monoclinic Ba2SrGa2O6 in C2/m | r2SCAN | mean distance from the Ga site to its 3 nearest neighbours 1.777 Å